compound & symmetry & method & remark & E$_f$ [eV/atom] \\
\hline
P2Ir2O7 & Fd-3m & DFT (r2SCAN) & - & -0.7 \\
intermetallic MgScInAl & Pmmm & DFT (PBEsol) & - & -0.4 \\
chromium vanadium niobium nitride CrV$_2$NbN$_4$ & R3m & MACE-MPA-0 (machine-learned potential) & - & -0.9 \\
cobalt iridium germanide Co$_3$IrGe$_4$ & C2/m & DFT (PBEsol) & - & -0.3 \\
Ba$_2$SOCl$_2$ & C2 & DFT-LDA & - & -2.5 \\
intermetallic Cr$_2$Ru$_3$Rh$_3$Zn$_4$ & Pmmm & SCAN+rVV10 & doubtful: it includes the strain energy of another functional's geometry & -0.1 \\
InCr4NiSe8 & F-43m & BEEF-vdW & doubtful: it includes the strain energy of another functional's geometry & -0.5 \\
intermetallic LaNiPtSn$_2$ & P4/nmm & DFT (PBEsol) & - & -0.8 \\
thallium aluminum fluoride Tl$_2$AlF$_6$ & C2/m & SevenNet-0 (machine-learned potential) & doubtful: it relaxed to a cell whose proportions differ from the given one's by over 8% & -2.5 \\
BaLaMnRuO$_6$ & I$\bar{4}$ & hybrid DFT (HSE06) & doubtful: it includes the strain energy of another functional's geometry & -2.3 \\
CaCd2SSe2 & Imm2 & DFT (PBEsol) & - & -1.0 \\
intermetallic ZrTi$_2$Pt & Ama2 & r²SCAN+rVV10 & - & -0.6 \\
intermetallic Lu$_3$Co$_2$Zn & P4/mmm & WC & doubtful: it includes the strain energy of another functional's geometry & -0.3 \\
intermetallic Au$_2$Ag$_2$Ga & Cmcm & DFT (PBEsol) & - & -0.1 \\
Ca$_3$Ag$_3$AsP$_2$ & P$\bar{6}$ & DFT-LDA & - & -0.9 \\
cesium tin fluoride Cs$_2$SnF$_6$ & Fm$\bar{3}$m & DFT-LDA & doubtful: it includes the strain energy of another functional's geometry & -2.9 \\